Simulation summary

Crystal & Space group & Method & Remark & Energy of mixing ΔE$_{mix}$ (reference states: PbO$_{2}$ and HfO$_{2}$, both in space group P42/mnm) [meV per atom] \\
\hline
PbHfO$_{4}$ & I4$_{1}$md, No. 109 & SCAN+rVV10 & doubtful: the cell and its end members may not have kept one structure & 36.77 \\